At the r2SCAN+rVV10 level, the (011) face of MgNi2Bi4 (space group #63) (outermost layer MgBi (out of MgBi2), subsurface Bi (out of MgBi2) and Ni) shows a perpendicular relaxation of the outermost bismuth atoms away from the slab's central plane of -0.22 Å and a perpendicular relaxation of the outermost magnesium atoms away from the slab's central plane of -0.96 Å.
According to r2SCAN with HSE06 band edges, P on In's site in InAl2P3 (space group Cc) (remark: further charges may be stable) has a PL FWHM (300 K, electron capture, initial charge +2) of 0.35 eV.
At the DFT (r2SCAN) level, the (110) face of Bi3TaO7 (space group #20) (outermost layer half a layer of O, subsurface Bi, Bi, half a layer of O and O) shows a perpendicular relaxation of the outermost oxygen atoms away from the slab's central plane of -0.30 Å.
At the r2SCAN+rVV10 level, the (101) face of RbNaS (space group #129) (outermost layer Rb, subsurface Na, from the bulk band edges) shows an E_vac − E_VBM of 3.1 eV.
At the DFT (r2SCAN) level, a neutral V_S center in 10H-zinc(II) sulfide (space group #186) (site 2b at 1/3 2/3 0.18, S-rich) shows a formation energy of the unrelaxed defect of 4.60 eV and a net magnetic moment change Δμ of 0.0 μ_B.
At the hybrid DFT (HSE06) level, the (11-20) surface of Er3CuSnS7 (space group P63) (ending in Er over Er and 3 S, from the bulk band edges) (remark: 4f levels left out) shows an E_vac − E_VBM of 4.9 eV.
At the DFT (r2SCAN) level, the (010) surface of CaZn2(PO4)2 (space group P-1) (ending in O over Zn, from the bulk band edges) shows an E_vac − E_VBM of 7.5 eV.
At the r2SCAN+rVV10 with HSE06 band edges level, O on I's site in PtI3 (space group C2/c) (site 8f at 0.14 0.1 0.12) shows an emission FWHM at 300 K for hole capture in charge state -1 of 0.18 eV.